DFT results

- amorphous SiO₂ surface bearing 4.1 OH groups per nm², tetrakis(dimethylamido)hafnium adsorbed on a full inhibitor layer of 1,3-dimethylimidazol-2-ylidene (bound by IMe + H* → C5H9N2*; 0.7 per nm²), 1.45 nm² cell: transition-state theory on optB88-vdW//r²SCAN+rVV10 (remark: not checked against measurements; one patch of a glass that a learned potential made; the slab has a lower form; with estimated vibrations) Arrhenius activation energy of molecular desorption at 250 °C 1.36 eV, decadic logarithm of the molecular desorption rate constant in s⁻¹ at 150 °C 6.1, decadic logarithm of the molecular desorption rate constant in s⁻¹ at 250 °C 9.2, decadic logarithm of the molecular desorption rate constant in s⁻¹ at 350 °C 11.3
- bare Pt(111) slab, MoCl5 adsorbed on a full inhibitor layer of bis(dimethylamino)dimethylsilane (bound by SiMe2(NMe2)2 → SiC6H17N2* + ½ H2; 1.2 per nm²), less one molecule per cell,, 1.67 nm² cell: transition-state theory on r²SCAN+rVV10 (remark: not checked against measurements; with estimated vibrations) Arrhenius activation energy of molecular desorption at 400 °C 3.54 eV, log10 of the pre-exponential for desorption of the adsorbed molecule without reaction, in s⁻¹, at 400 °C 18.2, decadic logarithm of the molecular desorption rate constant in s⁻¹ at 250 °C -16.0, decadic logarithm of the molecular desorption rate constant in s⁻¹ at 400 °C -8.3, decadic logarithm of the molecular desorption rate constant in s⁻¹ at 550 °C -3.5
- bare W(110) slab, MoCl5 adsorbed on a full inhibitor layer of C6H6 (bound by C6H6 → C6H5* + ½ H2; 2.7 per nm²), less one molecule per cell,, 1.48 nm² cell: transition-state theory on r²SCAN+rVV10 (remark: not checked against measurements; with estimated vibrations) Arrhenius activation energy of molecular desorption at 400 °C 5.87 eV, log10 of the pre-exponential for desorption of the adsorbed molecule without reaction, in s⁻¹, at 400 °C 18.7, decadic logarithm of the molecular desorption rate constant in s⁻¹ at 250 °C -37.9, decadic logarithm of the molecular desorption rate constant in s⁻¹ at 400 °C -25.3, decadic logarithm of the molecular desorption rate constant in s⁻¹ at 550 °C -17.3
- bare Mo(110) slab, MoCl5 adsorbed on a full inhibitor layer of 1,2,4-triazole (bound by triazole → C2H3N3*; 2.6 per nm²), less one molecule per cell,, 1.54 nm² cell: transition-state theory on optB88-vdW//r²SCAN+rVV10 (remark: not checked against measurements; with estimated vibrations) Arrhenius activation energy of molecular desorption at 400 °C 6.36 eV, decadic logarithm of the molecular desorption rate constant in s⁻¹ at 250 °C -43.2, decadic logarithm of the molecular desorption rate constant in s⁻¹ at 400 °C -29.5, decadic logarithm of the molecular desorption rate constant in s⁻¹ at 550 °C -20.9
- amorphous Al₂O₃ surface bearing 7.2 OH groups per nm², MoO2Cl2 adsorbed on a full inhibitor layer of tris(dimethylamino)(methyl)silane (bound by SiMe(NMe2)3 + H* → SiC5H15N2* + C2H7N; 1.8 per nm²), less one molecule per cell,, 1.11 nm² cell: transition-state theory on rev-vdW-DF2//r²SCAN+rVV10 (remark: not checked against measurements; one patch of a glass that a learned potential made; the slab has a lower form; with estimated vibrations) Arrhenius activation energy of molecular desorption at 400 °C 1.20 eV, decadic logarithm of the molecular desorption rate constant in s⁻¹ at 250 °C 6.3, decadic logarithm of the molecular desorption rate constant in s⁻¹ at 400 °C 8.9, decadic logarithm of the molecular desorption rate constant in s⁻¹ at 550 °C 10.5
- amorphous HfO₂ surface bearing 6.7 OH groups per nm², chlorotrimethylsilane adsorbed, 1.19 nm² cell: transition-state theory on optB88-vdW//r²SCAN+rVV10 (remark: not checked against measurements; one patch of a glass that a learned potential made) Arrhenius activation energy of molecular desorption at 250 °C 0.83 eV, decadic logarithm of the molecular desorption rate constant in s⁻¹ at 150 °C 6.4, decadic logarithm of the molecular desorption rate constant in s⁻¹ at 250 °C 8.4, decadic logarithm of the molecular desorption rate constant in s⁻¹ at 350 °C 9.6, decadic logarithm of the molecular desorption rate constant in s⁻¹ at 450 °C 10.5
- bare Ru(0001) slab, RuO4 adsorbed on a full inhibitor layer of butanal (bound by butanal → C4H7O* + ½ H2; 3.8 per nm²), 1.57 nm² cell: transition-state theory on r²SCAN+rVV10 (remark: not checked against measurements; it binds more strongly between the inhibitors; the adsorbed precursor is ionized, so this holds only at about one per cell; with estimated vibrations) Arrhenius activation energy of molecular desorption at 250 °C 0.99 eV, log10 of the pre-exponential for desorption of the adsorbed molecule without reaction, in s⁻¹, at 250 °C 15.4, decadic logarithm of the molecular desorption rate constant in s⁻¹ at 150 °C 3.6, decadic logarithm of the molecular desorption rate constant in s⁻¹ at 250 °C 5.9, decadic logarithm of the molecular desorption rate constant in s⁻¹ at 350 °C 7.4
- amorphous Si2N2O with 1.7 NH2, 3.4 OH and 3.4 NH per nm², (cyclopentadienyl)tris(dimethylamido)hafnium adsorbed, 1.18 nm² cell: transition-state theory on rev-vdW-DF2//r²SCAN+rVV10 (remark: not checked against measurements; one patch of a glass that a learned potential made; the slab has a lower form) Arrhenius activation energy of molecular desorption at 250 °C 0.78 eV, decadic logarithm of the molecular desorption rate constant in s⁻¹ at 150 °C 10.2, decadic logarithm of the molecular desorption rate constant in s⁻¹ at 250 °C 12.0
- non-crystalline Si₃N₄ with 4.3 surface NH₂ and 4.3 surface NH per square nanometer, HfCl4 adsorbed on a full inhibitor layer of butylamine (bound by BuNH2 → C4H11N*; 1.7 per nm²), 1.16 nm² cell: transition-state theory on ωB97M-V//r²SCAN+rVV10 (remark: not checked against measurements; one patch of a glass that a learned potential made; the slab has a lower form; with estimated vibrations) Arrhenius activation energy of molecular desorption at 250 °C 2.59 eV, decadic logarithm of the molecular desorption rate constant in s⁻¹ at 150 °C -12.1, decadic logarithm of the molecular desorption rate constant in s⁻¹ at 250 °C -6.2, decadic logarithm of the molecular desorption rate constant in s⁻¹ at 350 °C -2.2
- bare TiN(100), RuO4 adsorbed on a full inhibitor layer of butylphosphonic acid (bound by BuPO3H2 → PC4H10O3* + ½ H2; 5.6 per nm²), less one molecule per cell,, 1.78 nm² cell: transition-state theory on r²SCAN+rVV10 (remark: not checked against measurements; its electronic state is in doubt; the adsorbed precursor is ionized, so this holds only at about one per cell; with estimated vibrations) Arrhenius activation energy of molecular desorption at 250 °C 1.42 eV, log10 of the pre-exponential for desorption of the adsorbed molecule without reaction, in s⁻¹, at 250 °C 15.4, decadic logarithm of the molecular desorption rate constant in s⁻¹ at 150 °C -1.5, decadic logarithm of the molecular desorption rate constant in s⁻¹ at 250 °C 1.8, decadic logarithm of the molecular desorption rate constant in s⁻¹ at 350 °C 3.9
- amorphous Ta₂O₅ surface bearing 4.7 OH groups per nm², Mo(C6H6)2 adsorbed, 1.27 nm² cell: transition-state theory on rev-vdW-DF2//r²SCAN+rVV10 (remark: not checked against measurements; a structure isn't fully relaxed; one patch of a glass that a learned potential made; the slab has a lower form) Arrhenius activation energy of molecular desorption at 250 °C 0.85 eV, decadic logarithm of the molecular desorption rate constant in s⁻¹ at 150 °C 6.7, decadic logarithm of the molecular desorption rate constant in s⁻¹ at 250 °C 8.7, decadic logarithm of the molecular desorption rate constant in s⁻¹ at 350 °C 10.0, decadic logarithm of the molecular desorption rate constant in s⁻¹ at 450 °C 10.9